GGA-PBEsol gives Co4FeNi3 (space group P-6m2) (remark: doubtful) an energy of mixing from CoNi and CoFe in the P-6m2 structure of -30.85 meV/atom.